Simulation summary

Ge2SSe (Amm2) / rev-vdW-DF2 / cell length a 3.965 Å / unit-cell edge length b 3.951 Å / cell parameter along the c axis 11.03 Å / density ρ 4.925 g/cm^3 / avg. NN distance rNN 2.457 Å / minimum distance from Ge to any other atom 2.384 Å